optB88-vdW on rev-vdW-DF2 geometries gives an ordered monolayer of the thiol C11H22S (R-SH → RS* + ½ H2, R = undec-10-enyl) on bare (100)-oriented TiN surface (remark: not checked against measurements; a small difference, which magnifies errors) a grafting energy per additional molecule between grafting densities of 3.20 and 3.74 nm⁻² (negative = favourable) of -2.2 eV and a grafting energy per additional molecule between grafting densities of 3.74 and 4.48 nm⁻² (negative = favourable) of -2.6 eV.

rev-vdW-DF2 predicts that an ordered monolayer of the carboxylic acid C3H6O2 (R-COOH → RCOO* + H*, R = ethyl, H* on a surface anion) on bare (10-10)-oriented AlN surface (remark: not checked against measurements; a small difference, which magnifies errors) has a grafting energy per additional molecule between grafting densities of 2.59 and 3.24 nm⁻² (negative = favourable) of -4.6 eV and a grafting energy per additional molecule between grafting densities of 3.24 and 4.32 nm⁻² (negative = favourable) of -2.5 eV.